First-principles data

1. alpha-quartz silicon dioxide (P3221), defect pair of a C-for-Si substitution and Na at an interstitial site, charge +1, C1 symmetry, local vibrational mode: the 2nd highest of 5, in a phonon gap: RPBE at r2SCAN's lattice (remark: its lab check passed, but had no case like this) harmonic wavenumber ν̃ 942 cm^-1
2. decomposition of surface-bound CH3C(CH)OH to surface-bound CH2C(CH)OH and hydrogen adatom on Pt(111): rev-vdW-DF2 (remark: not checked against measurements) reaction energy for separately adsorbed reactants and products -0.01 eV
3. N on O's site in amorphous InGaZnO4, at an O site originally bonded to Ga at 1.88 Å, Ga at 1.96 Å, Zn at 2.08 Å, In at 2.28 Å: HISS (remark: a learned potential made the glass; not checked against measurements, and a related check on crystals missed; one site in one model) (+/-) CTL below the CBM 1.11 eV, (+/-) CTL above the VBM 2.45 eV
4. the aqueous cleavage of the Si-N bond of Si(NH2)3-NHSiH3 (a cluster model of silicon nitride) by HF with H3O⁺, 3 further explicit waters, etchant at 1 mol/L, its parts already together, an alternative to the lowest path found, associative path: LC-ωPBE-D3(BJ)/SMD//B3LYP-D4 (remark: this method missed its lab check; ωB97M-V's Si-N barriers are far below those from measured etch rates) Δ‡G at 25 °C (greatest increase from the reactants or any preceding local minimum) 68.2 kJ mol⁻¹
5. gaseous BiF4, name: bismuth tetrafluoride: ωB97X-D3(BJ) zero-point energy 0.157 eV, lowest normal-mode frequency (harmonic) 30 cm^-1, highest normal-mode frequency (harmonic) 554 cm^-1
6. β-Si3N4 (P63/m), interstitial H, charge -1, no free-carrier scattering, 1e20 defects/cm³, 300 K, relaxation-time approximation: PBEsol (partly with r2SCAN force constants) + T-matrix and Boltzmann transport (remark: the same calculation in r2SCAN missed its lab check on dopants that give free carriers; the defect's scattering is probably a little low; this method makes the pure crystal's conductivity far too high) phonon frequency at 50% cumulative lattice thermal conductivity 4.0 THz, MFP below which phonons contribute 50% of the lattice thermal conductivity 260 nm
7. the aqueous equilibrium [Si(C3H2O4)(OH)3]⁻ + C3H4O4 ⇌ [Si(C3H2O4)2(OH)(H2O)]⁻ + H2O, ligand, in any protonation state: malonate: r2SCAN-D4/SMD//B3LYP-D4 with 12 explicit outer waters (remark: not checked against measurements, and ωB97M-V/SMD's mean absolute error on binding constants is 1.8 log units) log10 equilibrium constant (25 °C) 1.2
8. monoclinic HfPdGe (P21/m), at the r2SCAN equilibrium geometry, lattice constants ordered b < a < c: r2SCAN with spin–orbit coupling + Boltzmann transport with a constant mean free path (remark: the same calculation in r2SCAN missed its lab check; so anisotropic that a polycrystal's value can lie far from the mean) directionally averaged low-field Hall coefficient R_0 at T = 295 K 9.73 ×10⁻¹⁰ m³/C
9. monoclinic hafnium dioxide (P21/c), defect pair of an In-for-Hf substitution and an O vacancy, O site in a shell of 3 Hf, mean radius 2.08 Å, charge states 0 and -1 with net moments of 1 μB and 0 μB respectively: DFT (r2SCAN) (remark: one charge is never the lowest (negative U)) generalised configuration coordinate offset ΔQ between the 0 and -1 charge states 6.83 amu^½ Å, max. atomic displacement, 0/-1 0.61 Å
10. monoclinic HfO2(010) between W(110) electrodes, Hf atom (bonded to 5 O at 2.03 to 2.49 Å and 1 W at 3.23 Å; 2.7 Å into the monoclinic HfO2(010) from the electrode's outer plane) in a stack: r2SCAN ΔSCF (remark: atoms' shifts narrowly missed their lab check; one small model of the interface; a final state screened by an electron from the metal, up to 1 eV under the poorly screened one; the oxide's binding energies are probably too high) Hf 4f binding energy relative to gas-phase HfF4 (solid referenced to the Fermi level, gas to the vacuum level) -9.22 eV
11. amorphous Ga2O3, Ga atom (bonded to 5 O; to 4 O without the defect; 3.32 Å from the defect) at an O vacancy (charge 0; the missing O was bonded to 3 Ga; nearest metals Ga at 1.5 Å, Ga at 1.6 Å, Ga at 2.5 Å, Ga at 3.3 Å and Ga at 3.3 Å): HSE06 on r2SCAN geometries (remark: such values missed their lab check; a learned potential made the glass) ⁷¹Ga QCC (C_Q) -15.9 MHz
12. amorphous ternary oxide containing indium and zinc in a mole ratio of 5 to 1, O atom (neighbours Zn at 1.97 Å (which has 4 O), In at 2.15 Å (5 O), In at 2.19 Å (5 O), In at 2.34 Å (6 O); 2.63 Å from the defect) at an O vacancy holding two H (charge +1; as two H on metals; the missing O was bonded to 4 In and 1 Zn; nearest metals Zn at 1.9 Å, In at 2.4 Å, In at 2.6 Å, In at 2.8 Å and In at 2.8 Å): DFT (r2SCAN) (remark: a learned potential made the glass; the structure isn't a minimum in HSE06; this form is never the stable one in HSE06) integrated s spin density within the atom's PAW sphere 0.002 electrons, atomic p spin population (PAW sphere) 0.056 electrons
13. 4H-carborundum, defect pair of a Si-on-C antisite defect and a C vacancy, polytype 4H, defect charge +2, local symmetry C1: DFT (r2SCAN) mean Si–Si distance (defect Si to 4 neighbours) 2.175 Å, total spin moment m_spin 0 μB
14. Ge–O bond cleavage in GeCl2(OH)-OGeH3 (a cluster model of GeO2) by F⁻ in aqueous solution, 1 M etchant, 3 more waters treated explicitly, associative channel: PBE0-D3(BJ)/SMD//B3LYP-D4 (remark: this method missed its lab check) relative free energy ΔG of the adduct INT3 at 25 °C with the separated reactants as reference 13.3 kJ mol⁻¹, Gibbs free energy change at 25 °C on going from the separated reactants to transition state 4 (breaking of the Ge-O bond) 25.3 kJ mol⁻¹, G_rel of the product complex (25 °C, reference: infinitely separated reactants) 1.9 kJ mol⁻¹
15. the reactant complex of the gas-phase reaction SiCl3(CH2CH2CH3) + Si(OH)(OSiH3)3 → SiCl2(OH)(CH2CH2CH3) + SiCl(OSiH3)3, singlet; second reactant: a molecular model of a lone silanol; surface modeled: silica: ωB97X-D3(BJ) d(Si–Cl) for the bond formed by the reaction 3.77 Å, silicon-chlorine bond order from Mayer analysis for the bond that the reaction forms 0.00
16. N_W defect 5.1 Å beneath the Si-terminated surface of tetragonal WSi2(112), N moves off-site on relaxation: RPBE on rescaled rev-vdW-DF2 geometries (remark: the same calculation in rev-vdW-DF2 missed its lab check on pure metals) energy change on replacing one tungsten atom with nitrogen drawn from gaseous NH3 less 3/2 H2, the removed atom going to solid tungsten 4.83 eV